Task: estimate the r2SCAN+rVV10 with HSE06 band edges result for monolayer ZrS3 on Ni(111) (remark: the sheet didn't stay whole; this method failed a lab check: a barrier's change between two contacts, against spectra).
Answer: n-type SBH 0.223 eV and p-type SBH 1.801 eV

Q: What does r2SCAN+rVV10 with HSE06 band edges give for hexagonal Li3P(10-11) covered by tetragonal Nb4O5(101) (remark: this method failed a lab check: a barrier's change between two metals on one substrate)?
A: The n-type SBH is -0.25 eV and the p-type SBH is 1.54 eV.

Task: estimate the r2SCAN+rVV10 with HSE06 band edges result for monolayer GaSe on Mo(110) (remark: this method failed a lab check: a barrier's change between two contacts, against spectra).
Answer: n-type SBH 0.974 eV and p-type SBH 2.014 eV

Q: What does r2SCAN+rVV10 with HSE06 band edges give for orthorhombic BaSiN2(010) covered by tetragonal TiAl3(001) (remark: this method failed a lab check: a barrier's change between two metals on one substrate)?
A: The n-type SBH is 3.68 eV and the p-type SBH is 0.45 eV.

Q: What does r2SCAN with HSE06 band edges give for ZrRh3 in contact with Ge(110) (remark: this method failed its lab check)?
A: The n-type SBH is 0.57 eV and the p-type SBH is 0.08 eV.

Q: What does r2SCAN+rVV10 with HSE06 band edges give for the RhTe2/ML MoS2 junction (remark: this method failed a lab check: a barrier's change between two contacts, against spectra)?
A: The n-type SBH is 0.781 eV and the p-type SBH is 1.297 eV.

Task: estimate the r2SCAN with HSE06 band edges result for Sn in contact with Si(110).
Answer: n-type SBH 0.64 eV and p-type SBH 0.48 eV
Experimentally, Sn on Si has a Schottky barrier for electrons of 0.58 eV (100 to 200 K, n-type, polycrystalline contact, (111) and (100) faces, C-V).

Task: estimate the r2SCAN+rVV10 with HSE06 band edges result for monolayer GeSe on Cu3Au(111) (remark: this method failed a lab check: a barrier's change between two contacts, against spectra).
Answer: n-type SBH 0.988 eV and p-type SBH 0.882 eV

Task: estimate the r2SCAN with HSE06 band edges result for YB2 on InGaAs2(110) (remark: this method failed its lab check).
Answer: n-type SBH -0.08 eV and p-type SBH 0.60 eV

Task: estimate the r2SCAN+rVV10 with HSE06 band edges result for cubic SrTe(100) covered by cubic Fe(100) (remark: this method failed a lab check: a barrier's change between two metals on one substrate).
Answer: n-type SBH 0.38 eV and p-type SBH 1.81 eV

Q: What does r2SCAN+rVV10 with HSE06 band edges give for rhombohedral B(10-11) covered by hexagonal ZrNi3(10-10) (remark: this method failed a lab check: a barrier's change between two metals on one substrate)?
A: The n-type SBH is 1.35 eV and the p-type SBH is 0.70 eV.

Q: What does r2SCAN with HSE06 band edges give for Pt2Si on Si(111), with segregated Ga (remark: this method failed its lab check)?
A: The n-type SBH is 0.68 eV and the p-type SBH is 0.44 eV.

Task: estimate the r2SCAN+rVV10 with HSE06 band edges result for tetragonal Ba2CaWO6(101) covered by trigonal Ta2C(0001) (remark: this method failed a lab check: a barrier's change between two metals on one substrate).
Answer: n-type SBH 0.21 eV and p-type SBH 4.03 eV

Q: What does r2SCAN+rVV10 with HSE06 band edges give for tetragonal CuBSe2(110) covered by monoclinic CoGe(100) (remark: this method failed a lab check: a barrier's change between two metals on one substrate)?
A: The n-type SBH is 1.23 eV and the p-type SBH is 1.11 eV.

Q: What does r2SCAN with HSE06 band edges give for HfSn in contact with SiGe(001) (remark: this method failed its lab check)?
A: The n-type SBH is 0.54 eV and the p-type SBH is 0.50 eV.

Task: estimate the r2SCAN+rVV10 with HSE06 band edges result for tetragonal HgCdTe2(001) [zincblende (100)] covered by rock-salt TbAs(100) (remark: this method failed a lab check: a barrier's change between two metals on one substrate; 4f levels left out).
Answer: n-type SBH -0.11 eV and p-type SBH 0.55 eV

Q: What does r2SCAN+rVV10 with HSE06 band edges give for the RuAl(110)/ML HfSe2 junction (remark: this method failed a lab check: a barrier's change between two contacts, against spectra)?
A: The n-type SBH is 0.29 eV and the p-type SBH is 0.846 eV.

Q: What does r2SCAN+rVV10 with HSE06 band edges give for trirutile ZnSb2O6(100) covered by hexagonal MoC(10-10) (remark: this method failed a lab check: a barrier's change between two metals on one substrate)?
A: The n-type SBH is -0.27 eV and the p-type SBH is 3.08 eV.

Task: estimate the r2SCAN with HSE06 band edges result for Pt3Si in contact with c-BN(110) (remark: this method failed its lab check).
Answer: n-type SBH 2.72 eV and p-type SBH 3.06 eV

Q: What does r2SCAN+rVV10 with HSE06 band edges give for hexagonal MoS2(0001) covered by orthorhombic IrSi(010) (remark: this method failed a lab check: a barrier's change between two metals on one substrate)?
A: The n-type SBH is 0.55 eV and the p-type SBH is 0.89 eV.

Q: What does r2SCAN+rVV10 with HSE06 band edges give for tetragonal BaSe3(100) covered by orthorhombic TiSi(001) (remark: this method failed a lab check: a barrier's change between two metals on one substrate)?
A: The n-type SBH is 0.68 eV and the p-type SBH is 1.18 eV.

Q: What does r2SCAN+rVV10 with HSE06 band edges give for PbFCl-type NdOCl(001) covered by cubic NbO(100) (remark: this method failed a lab check: a barrier's change between two metals on one substrate; 4f levels left out)?
A: The n-type SBH is 0.22 eV and the p-type SBH is 5.72 eV.

Task: estimate the r2SCAN+rVV10 with HSE06 band edges result for orthorhombic Si2N2O(110) covered by tetragonal W5Si3(101) (remark: this method failed a lab check: a barrier's change between two metals on one substrate).
Answer: n-type SBH 3.91 eV and p-type SBH 2.74 eV

Task: estimate the r2SCAN with HSE06 band edges result for YNi in contact with α-Ga2O3(11-20) (remark: this method failed its lab check).
Answer: n-type SBH 0.03 eV and p-type SBH 4.59 eV

Q: What does r2SCAN with hybrid band edges give for amorphous Nb2O5 on monolayer MoS2 (remark: a learned potential made the glass; this method failed its lab check)?
A: The electron tunneling barrier is 0.379 eV and the hole tunneling barrier is 2.801 eV.

Task: estimate the r2SCAN+rVV10 with HSE06 band edges result for Ba(110) on ThO2(111) (fluorite structure).
Answer: n-type SBH 1.05 eV

Task: estimate the r2SCAN+rVV10 with HSE06 band edges result for monolayer MoSSe (Se side down) on Fe(110) (remark: this method failed a lab check: a barrier's change between two contacts, against spectra).
Answer: n-type SBH 0.898 eV and p-type SBH 1.05 eV

Task: estimate the r2SCAN+rVV10 with HSE06 band edges result for RuAl(110) on BaF2(110) (fluorite structure).
Answer: n-type SBH 3.45 eV

Q: What does r2SCAN with HSE06 band edges give for Pt7Cu in contact with Si(111) (remark: this method failed its lab check)?
A: The n-type SBH is 0.65 eV and the p-type SBH is 0.47 eV.

Task: estimate the r2SCAN with HSE06 band edges result for Hf in contact with AlSb(110) (remark: this method failed a lab check: a barrier's change between two contacts on one III–V crystal; this method failed a lab check: a barrier's change between two nitrides or other such compounds on Si or Ge).
Answer: n-type SBH 0.66 eV and p-type SBH 0.91 eV

Q: What does r2SCAN+rVV10 with HSE06 band edges give for orthorhombic MgB4(101) covered by cubic YPt3(100) (remark: this method failed a lab check: a barrier's change between two metals on one substrate)?
A: The n-type SBH is 0.93 eV and the p-type SBH is -0.26 eV.

Q: What does HSE06 hybrid DFT give for Zn in place of Ga at the interface of NiAl(001) on GaAs(001) (1.56×10¹⁴ per cm²) (remark: a nearly equal site gives another shift; a lone dopant may differ; an idealized interface; the same calculation in r2SCAN failed its lab check on Si and Ge)?
A: The ΦBn is 0.78 eV and the barrier height for hole injection from the contact is 0.57 eV.